crystal; symmetry; case; method; remark; result
β-Ga2O3; -; defect pair of an interstitial H atom and a missing Ga atom (H_i–v_Ga), 4-coordinate Ga site, mean Ga–O bond length 1.84 Å, spin-only moments 1 μB (charge -1) and 0 μB (charge -2), charge -2 in a higher-lying local minimum; HSE06; "the host also self-traps holes; such values missed their lab check"; emission FWHM at 0 K for hole capture in charge state -2 0.55 eV
4H-SiC; P6_3mc; defect pair of a missing Si atom and substitutional B on the C site (v_Si–B_C), hexagonal-site C plus hexagonal-site Si, spin moment 0 μB at q = +1, 1 μB at q = 0; HISS; "one charge is never the lowest (negative U); the same atoms are lower as another defect; the spin is unsure; it has rearranged away from the named sites; such values missed their lab check"; emission FWHM at 0 K for hole capture in charge state 0 0.41 eV
zinc-blende SiGe; -; defect pair of a missing Si atom and substitutional B on the Si site (v_Si–B_Si), ordered alloy, total magnetic moment 0 μB for q = +1 and 1 μB for q = 0; r2SCAN; "the same atoms are lower as another defect; one charge would lose its carrier to a band; such values missed their lab check"; emission linewidth at 0 K for electron capture by the +1 charge state 0.06 eV
HfZrO4; Pc; substitutional Ge on the Hf site (Ge_Hf), N↑ − N↓ equivalent to 0 μB at q = 0 and 1 μB at q = -1; r2SCAN; "one charge is never the lowest (negative U); one vibration describes it poorly; the host also self-traps holes; such values missed their lab check"; emission FWHM at 0 K for hole capture in charge state -1 0.46 eV
hafnon (HfSiO4); -; substitutional N on the O site (N_O), N↑ − N↓ equivalent to 1 μB at q = 0 and 0 μB at q = -1; HISS; such values missed their lab check; "emission linewidth at 0 K for electron capture by the 0 charge state 0.59 eV; emission FWHM at 0 K for hole capture in charge state -1 0.61 eV"
tetragonal SrTiO3; I4/mcm; Tc on Ti's site, net spin 0 μB at charge +3 and 1 μB at charge +2; HISS; "depends on the cell's size; may include a distortion of the host itself; such values missed their lab check"; emission linewidth at 0 K for electron capture by the +3 charge state 0.54 eV
wurtzite AlN; P6_3mc; substitutional Li on the Al site (Li_Al), N↑ − N↓ equivalent to 1 μB at q = -1 and 0 μB at q = -2; HSE06; such values missed their lab check; "emission linewidth at 0 K for electron capture by the -1 charge state 0.62 eV; emission FWHM at 0 K for hole capture in charge state -2 0.48 eV"
zinc-blende InP; F-43m; Ru on In's site, net spin 0 μB at charge +1 and 1 μB at charge 0; HISS; such values missed their lab check; "emission linewidth at 0 K for electron capture by the +1 charge state 0.16 eV; emission FWHM at 0 K for hole capture in charge state 0 0.16 eV"
diamond cubic Si; Fd-3m; Pt on Si's site next to interstitial Li, net spin 1 μB at charge 0 and 2 μB at charge -1; HISS; "the spin is unsure; such values missed their lab check"; "emission linewidth at 0 K for electron capture by the 0 charge state 0.12 eV; emission FWHM at 0 K for hole capture in charge state -1 0.11 eV"
A-type La2O3; -; substitutional N on the O site (N_O), N↑ − N↓ equivalent to 1 μB at q = 0 and 0 μB at q = -1; HSE06; such values missed their lab check; emission linewidth at 0 K for electron capture by the 0 charge state 0.43 eV
alpha-quartz SiO2; P3_221; defect pair of substitutional Mg on the Si site and substitutional F on the O site (Mg_Si–F_O), N↑ − N↓ equivalent to 1 μB at q = +2 and 0 μB at q = +1; DD-r²SCAN; "it has rearranged away from the named sites; such values missed their lab check"; emission linewidth at 0 K for electron capture by the +2 charge state 0.75 eV
zinc-blende ZnSe; F-43m; missing Zn atom (v_Zn), N↑ − N↓ equivalent to 1 μB at q = -1 and 0 μB at q = -2; r2SCAN; such values missed their lab check; "emission linewidth at 0 K for electron capture by the -1 charge state 0.13 eV; emission FWHM at 0 K for hole capture in charge state -2 0.11 eV"